DFT results

* Rh, Rh diffusion via vacancies, path: a nearest-neighbour hop: DFT (PBEsol) (remark: this method missed its lab check) migration energy Em at ΔV/V0 = -1.5% (hydrostatic) 2.083 eV, migration energy Em at ΔV/V0 = +1.5% (hydrostatic) 1.927 eV, activation energy for migration in the most favorable orientation, (111) biaxial strain of -2% 2.081 eV, activation energy for migration in the most favorable orientation, (111) biaxial strain of +2% 1.804 eV, Em under [100] uniaxial stress at -1% strain (most favourable orientation) 1.961 eV, Em under [100] uniaxial stress at +1% strain (most favourable orientation) 1.868 eV
* β-Ga2O3 (C2/m), Zn migration by the vacancy mechanism, path: the lowest for long-range travel along one line, on Ga's site, paired with a vacancy of Ga, charge -4: DFT (r2SCAN) (remark: the pair may not be bound; a rival form or path lies close; not checked against measurements) migration energy Em at ΔV/V0 = -1.5% (hydrostatic) 2.106 eV, migration energy Em at ΔV/V0 = +1.5% (hydrostatic) 2.064 eV, diffusion barrier at -2% equibiaxial strain in the (001) plane 1.934 eV, diffusion barrier at +2% equibiaxial strain in the (001) plane 2.124 eV, migration barrier Em, uniaxially stressed along [100] to -1% strain 1.989 eV, migration barrier Em, uniaxially stressed along [100] to +1% strain 2.189 eV
* Ru, N diffusing interstitially, path: the lowest for long-range travel along one line: DFT (PBEsol) (remark: a rival form or path lies close; this method missed its lab check) migration energy Em at ΔV/V0 = -1.5% (hydrostatic) 1.138 eV, migration energy Em at ΔV/V0 = +1.5% (hydrostatic) 0.997 eV, diffusion barrier at -2% equibiaxial strain in the (001) plane 1.646 eV, diffusion barrier at +2% equibiaxial strain in the (001) plane 0.658 eV, migration barrier Em, uniaxially stressed along [100] to -1% strain 1.153 eV, migration barrier Em, uniaxially stressed along [100] to +1% strain 0.974 eV
* polar orthorhombic HfO2 (Pca21, #29), Pd diffusing interstitially, path: the lowest for long-range travel along one line, charge 0: DFT (r2SCAN) (remark: a rival form or path lies close; not checked against measurements) migration energy Em at ΔV/V0 = -1.5% (hydrostatic) 0.949 eV, migration energy Em at ΔV/V0 = +1.5% (hydrostatic) 0.810 eV, diffusion barrier at -2% equibiaxial strain in the (001) plane 1.234 eV, migration barrier Em, uniaxially stressed along [100] to -1% strain 0.953 eV, migration barrier Em, uniaxially stressed along [100] to +1% strain 0.791 eV
* bixbyite Y2O3, migration of the N_O–V_O pair, path: the lowest for long-range travel, charge +1: DFT (r2SCAN) (remark: a rival form or path lies close; not checked against measurements) migration energy Em at ΔV/V0 = -1.5% (hydrostatic) 1.527 eV, migration energy Em at ΔV/V0 = +1.5% (hydrostatic) 1.400 eV, activation energy for migration in the most favorable orientation, (001) biaxial strain of -2% 1.528 eV, activation energy for migration in the most favorable orientation, (001) biaxial strain of +2% 1.231 eV, Em under [110] uniaxial stress at -1% strain (most favourable orientation) 1.499 eV, Em under [110] uniaxial stress at +1% strain (most favourable orientation) 1.411 eV
* BN (F-43m), In migration by the vacancy mechanism, path: the lowest for long-range travel, on B's site, paired with a vacancy of B, charge -3: DFT (r2SCAN) (remark: a rival form or path lies close; not checked against measurements) migration energy Em at ΔV/V0 = -1.5% (hydrostatic) 3.440 eV, migration energy Em at ΔV/V0 = +1.5% (hydrostatic) 3.410 eV, activation energy for migration in the most favorable orientation, (001) biaxial strain of +2% 3.233 eV, Em under [110] uniaxial stress at -1% strain (most favourable orientation) 3.479 eV, Em under [110] uniaxial stress at +1% strain (most favourable orientation) 3.403 eV
* AlAs, F diffusing interstitially, path: the lowest for long-range travel, charge -1: DFT (r2SCAN) (remark: not checked against measurements) migration energy Em at ΔV/V0 = -1.5% (hydrostatic) 1.407 eV, migration energy Em at ΔV/V0 = +1.5% (hydrostatic) 1.380 eV, activation energy for migration in the most favorable orientation, (001) biaxial strain of -2% 1.332 eV, activation energy for migration in the most favorable orientation, (001) biaxial strain of +2% 1.209 eV, Em under [110] uniaxial stress at -1% strain (most favourable orientation) 1.395 eV, Em under [110] uniaxial stress at +1% strain (most favourable orientation) 1.294 eV
* zinc-blende SiGe (F-43m, #216), P diffusing interstitially, an ordered alloy, path: the lowest for long-range travel, charge +1: DFT (r2SCAN) (remark: a rival form or path lies close; not checked against measurements) migration energy Em at ΔV/V0 = -1.5% (hydrostatic) 0.440 eV, migration energy Em at ΔV/V0 = +1.5% (hydrostatic) 0.494 eV, activation energy for migration in the most favorable orientation, (001) biaxial strain of -2% 0.571 eV, activation energy for migration in the most favorable orientation, (001) biaxial strain of +2% 0.607 eV, Em under [110] uniaxial stress at -1% strain (most favourable orientation) 0.449 eV, Em under [110] uniaxial stress at +1% strain (most favourable orientation) 0.445 eV
* rock-salt TiC (Fm-3m, #225), migration of the N_C–V_C pair, path: the lowest for long-range travel: DFT (PBEsol) (remark: a rival form or path lies close; not checked against measurements) migration energy Em at ΔV/V0 = -1.5% (hydrostatic) 4.074 eV, migration energy Em at ΔV/V0 = +1.5% (hydrostatic) 3.691 eV, activation energy for migration in the most favorable orientation, (001) biaxial strain of -2% 4.120 eV, activation energy for migration in the most favorable orientation, (001) biaxial strain of +2% 3.284 eV, Em under [100] uniaxial stress at -1% strain (most favourable orientation) 3.859 eV, Em under [100] uniaxial stress at +1% strain (most favourable orientation) 3.754 eV
* MgO (Fm-3m), As migration by the interstitial mechanism, path: the lowest for long-range travel, charge -1: DFT (r2SCAN) (remark: a rival form or path lies close; not checked against measurements) migration energy Em at ΔV/V0 = -1.5% (hydrostatic) 1.119 eV, migration energy Em at ΔV/V0 = +1.5% (hydrostatic) 1.002 eV, Em under [110] uniaxial stress at -1% strain (most favourable orientation) 1.082 eV, Em under [110] uniaxial stress at +1% strain (most favourable orientation) 0.918 eV
* Al, migration of the Ru_Al–V_Al pair, path: the lowest for long-range travel: DFT (PBEsol) (remark: a rival form or path lies close; this method missed its lab check) migration energy Em at ΔV/V0 = -1.5% (hydrostatic) 1.938 eV, migration energy Em at ΔV/V0 = +1.5% (hydrostatic) 1.770 eV, Em under [100] uniaxial stress at -1% strain (most favourable orientation) 1.869 eV, Em under [100] uniaxial stress at +1% strain (most favourable orientation) 1.840 eV
* 4H-SiC, La diffusing interstitially, path: the lowest for long-range travel within one plane, charge +3: DFT (r2SCAN) (remark: not checked against measurements) migration energy Em at ΔV/V0 = -1.5% (hydrostatic) 2.750 eV, migration energy Em at ΔV/V0 = +1.5% (hydrostatic) 2.836 eV, diffusion barrier at -2% equibiaxial strain in the (001) plane 2.750 eV, diffusion barrier at +2% equibiaxial strain in the (001) plane 2.853 eV, Em under [100] uniaxial stress at -1% strain (most favourable orientation) 2.603 eV, Em under [100] uniaxial stress at +1% strain (most favourable orientation) 2.739 eV
* zircon-type HfSiO4, Ti diffusing interstitially, path: the lowest for long-range travel along one line, charge +2: DFT (r2SCAN) (remark: the supercell may bias an open shell's anisotropy; not checked against measurements) migration energy Em at ΔV/V0 = -1.5% (hydrostatic) 0.294 eV, migration energy Em at ΔV/V0 = +1.5% (hydrostatic) 0.262 eV, diffusion barrier at -2% equibiaxial strain in the (001) plane 0.431 eV, diffusion barrier at +2% equibiaxial strain in the (001) plane 0.133 eV, Em under [100] uniaxial stress at -1% strain (most favourable orientation) 0.374 eV, Em under [100] uniaxial stress at +1% strain (most favourable orientation) 0.294 eV
* InP, Cu diffusing interstitially, path: the lowest for long-range travel, charge +1: DFT (r2SCAN) (remark: this method missed its lab check) migration energy Em at ΔV/V0 = -1.5% (hydrostatic) 0.738 eV, migration energy Em at ΔV/V0 = +1.5% (hydrostatic) 0.761 eV, activation energy for migration in the most favorable orientation, (001) biaxial strain of +2% 0.744 eV, Em under [110] uniaxial stress at -1% strain (most favourable orientation) 0.736 eV, Em under [110] uniaxial stress at +1% strain (most favourable orientation) 0.744 eV
* m-ZrO2, Na diffusing interstitially, path: the lowest for long-range travel within one plane, charge +1: DFT (r2SCAN) (remark: a rival form or path lies close; not checked against measurements) migration energy Em at ΔV/V0 = -1.5% (hydrostatic) 2.544 eV, migration energy Em at ΔV/V0 = +1.5% (hydrostatic) 2.369 eV, diffusion barrier at -2% equibiaxial strain in the (001) plane 2.769 eV, diffusion barrier at +2% equibiaxial strain in the (001) plane 2.144 eV, migration barrier Em, uniaxially stressed along [100] to -1% strain 2.484 eV, migration barrier Em, uniaxially stressed along [100] to +1% strain 2.441 eV
* wurtzite AlN (P63mc), P migration by the interstitial mechanism, path: the lowest for long-range travel, charge -1: DFT (r2SCAN) (remark: not checked against measurements) migration energy Em at ΔV/V0 = -1.5% (hydrostatic) 1.460 eV, migration energy Em at ΔV/V0 = +1.5% (hydrostatic) 1.439 eV, diffusion barrier at -2% equibiaxial strain in the (001) plane 1.561 eV, diffusion barrier at +2% equibiaxial strain in the (001) plane 1.301 eV, Em under [100] uniaxial stress at -1% strain (most favourable orientation) 1.375 eV, Em under [100] uniaxial stress at +1% strain (most favourable orientation) 1.389 eV
* sapphire (Al2O3), Mg diffusing interstitially, path: the lowest for long-range travel, charge +2: DFT (r2SCAN) (remark: a rival form or path lies close; not checked against measurements) migration energy Em at ΔV/V0 = -1.5% (hydrostatic) 3.028 eV, migration energy Em at ΔV/V0 = +1.5% (hydrostatic) 2.541 eV, diffusion barrier at -2% equibiaxial strain in the (001) plane 2.803 eV, diffusion barrier at +2% equibiaxial strain in the (001) plane 2.682 eV, Em under [100] uniaxial stress at -1% strain (most favourable orientation) 2.772 eV, Em under [100] uniaxial stress at +1% strain (most favourable orientation) 2.744 eV
* Ir, migration of the Co_Ir–V_Ir pair, path: the lowest for long-range travel: DFT (PBEsol) (remark: this method missed its lab check) migration energy Em at ΔV/V0 = -1.5% (hydrostatic) 2.395 eV, migration energy Em at ΔV/V0 = +1.5% (hydrostatic) 2.226 eV, Em under [100] uniaxial stress at -1% strain (most favourable orientation) 2.278 eV, Em under [100] uniaxial stress at +1% strain (most favourable orientation) 2.172 eV
* diamond cubic Si (Fd-3m), K migration by the interstitial mechanism, path: the lowest for long-range travel, charge +1: DFT (r2SCAN) (remark: this method missed its lab check) migration energy Em at ΔV/V0 = -1.5% (hydrostatic) 1.472 eV, migration energy Em at ΔV/V0 = +1.5% (hydrostatic) 1.440 eV, activation energy for migration in the most favorable orientation, (001) biaxial strain of -2% 1.471 eV, activation energy for migration in the most favorable orientation, (001) biaxial strain of +2% 1.419 eV, Em under [110] uniaxial stress at -1% strain (most favourable orientation) 1.388 eV, Em under [110] uniaxial stress at +1% strain (most favourable orientation) 1.376 eV
* Nb, migration of the Al_Nb–V_Nb pair, path: the lowest for long-range travel: DFT (PBEsol) (remark: this method makes the host too soft in shear; a rival form or path lies close; an unconfirmed saddle; this method missed its lab check) migration energy Em at ΔV/V0 = -1.5% (hydrostatic) 0.640 eV, migration energy Em at ΔV/V0 = +1.5% (hydrostatic) 0.588 eV, activation energy for migration in the most favorable orientation, (110) biaxial strain of -2% 0.581 eV, activation energy for migration in the most favorable orientation, (110) biaxial strain of +2% 0.595 eV, Em under [100] uniaxial stress at -1% strain (most favourable orientation) 0.629 eV, Em under [100] uniaxial stress at +1% strain (most favourable orientation) 0.632 eV
* W (Im-3m), B migration by the interstitial mechanism, path: the lowest for long-range travel: DFT (PBEsol) (remark: this method missed its lab check) migration energy Em at ΔV/V0 = -1.5% (hydrostatic) 1.657 eV, migration energy Em at ΔV/V0 = +1.5% (hydrostatic) 1.607 eV, activation energy for migration in the most favorable orientation, (110) biaxial strain of -2% 1.505 eV, activation energy for migration in the most favorable orientation, (110) biaxial strain of +2% 1.622 eV, Em under [100] uniaxial stress at -1% strain (most favourable orientation) 1.544 eV, Em under [100] uniaxial stress at +1% strain (most favourable orientation) 1.700 eV
* GaN, migration of the Si_Ga–V_Ga pair, path: the lowest for long-range travel within one plane, charge -2: DFT (r2SCAN) (remark: a rival form or path lies close; not checked against measurements) migration energy Em at ΔV/V0 = -1.5% (hydrostatic) 3.451 eV, migration energy Em at ΔV/V0 = +1.5% (hydrostatic) 3.612 eV, diffusion barrier at -2% equibiaxial strain in the (001) plane 3.399 eV, diffusion barrier at +2% equibiaxial strain in the (001) plane 3.615 eV, Em under [100] uniaxial stress at -1% strain (most favourable orientation) 3.414 eV, Em under [100] uniaxial stress at +1% strain (most favourable orientation) 3.503 eV
* HfZrO4 (Pc, #7), Ge diffusing interstitially, an ordered alloy, path: the lowest for long-range travel along one line, charge 0: DFT (r2SCAN) (remark: a rival form or path lies close; not checked against measurements) migration energy Em at ΔV/V0 = -1.5% (hydrostatic) 1.421 eV, migration energy Em at ΔV/V0 = +1.5% (hydrostatic) 1.301 eV, diffusion barrier at -2% equibiaxial strain in the (001) plane 1.370 eV, diffusion barrier at +2% equibiaxial strain in the (001) plane 1.304 eV, migration barrier Em, uniaxially stressed along [100] to -1% strain 1.290 eV, migration barrier Em, uniaxially stressed along [100] to +1% strain 1.432 eV
* GaP, B diffusing interstitially, path: the lowest for long-range travel, charge +1: DFT (r2SCAN) (remark: a rival form or path lies close; not checked against measurements) migration energy Em at ΔV/V0 = -1.5% (hydrostatic) 0.842 eV, migration energy Em at ΔV/V0 = +1.5% (hydrostatic) 0.918 eV, activation energy for migration in the most favorable orientation, (001) biaxial strain of -2% 1.054 eV, activation energy for migration in the most favorable orientation, (001) biaxial strain of +2% 1.060 eV, Em under [110] uniaxial stress at -1% strain (most favourable orientation) 0.938 eV, Em under [110] uniaxial stress at +1% strain (most favourable orientation) 0.927 eV